We ran rev-vdW-DF2 on the band of the rock of CH3 bonded to N (mixed with the antisymmetric deformation of CH3 bonded to N; the 2nd highest in wavenumber of 5 such; one mode per cell) at the reacting site after the step O-H* + SiMe2(NMe2)2 → O-SiMe(NMe2)2* + CH4 on α-cristobalite SiO2(101) with 4.9 single silanols per nm² (1.6 nm² cell) (remark: such values missed their lab check in r2SCAN+rVV10; the product may have lower forms) and found that its harmonic normal-mode frequency is 1252 cm-1.
When the band of the symmetric Ge-H stretch of GeH3 bonded to Ge (one mode per cell) at the reacting site after the step GeH4(g) → GeH3* + H* (at neighbouring atoms of two dimers in one row (bare Ge and bare Ge)) on silicon (001) (clean, 2x1 reconstruction) (slab model with a cell area of 2.4 nm²) is calculated with rev-vdW-DF2 (remark: the product may have lower forms), the harmonic normal-mode frequency is 2043 cm-1.
We ran PBEsol on the band of the bend of NH bonded to two Si (one mode per cell) at the reacting site after the step N-H* + Hf(OMe)4 → N-Hf(OMe)3* + MeOH on (0001)-oriented β-Si3N4 with 6.0 NH2 and 6.0 NH surface species per nm² (slab model with a cell area of 1.5 nm²) (remark: such values missed their lab check in r2SCAN+rVV10; the product may have lower forms) and found that its harmonic normal-mode frequency is 1113 cm-1.
We ran rev-vdW-DF2 on the band of the O-H stretch of OH bonded to two Hf (one mode per cell) at the reacting site after the step O-H* + HfCl4 → O-HfCl3* + HCl on hydroxylated (001) surface of monoclinic HfO2 with 7.6 bridging OH groups per nm² (slab model with a cell area of 1.1 nm²) (remark: such values missed their lab check in r2SCAN+rVV10; the product may have lower forms) and found that its harmonic normal-mode frequency is 3698 cm-1.